First-principles data

| formula | space group | functional | remark | K0 [GPa] |
|---|---|---|---|---|
| MgGeS2 | P4/mmm, tetragonal | GAM | - | 58 |
| Rh8Li3ZnGe4 | I4/mmm | DFT (r2SCAN) | - | 157 |
| Ga2Sn4BiAs | P1 | PET-OMat-S (machine-learned potential) | - | 37 |
| Ir7Cd intermetallic | Fm-3m, cubic | DFT (r2SCAN) | - | 324 |
| ZnCd5Se3Te3 | Pm, monoclinic | SevenNet-0 (machine-learned potential) | - | 39 |
| Al2SbBi | P-4m2 | DFT-PBEsol | - | 48 |
| zinc gallium tin oxide ZnGa2SnO6 | R3, rhombohedral | MACE-MPA-0 (machine-learned potential) | - | 173 |
| platinum selenide PtSe2 | R-3m, rhombohedral | r2SCAN+D3(BJ) | - | 45 |
| Cu2SnS2Se | Cmc21 | PET-OMAD-S+D3(BJ) (machine-learned potential) | - | 78 |
| FePd3Ni4 intermetallic | Immm, orthorhombic | EAM (force field) | - | 153 |
| kesterite-type Cu2ZnSiS4 | - | WC | - | 96 |
| CeFe2Al3 | P6/mmm | DFT-PBEsol | not the ground state | 95 |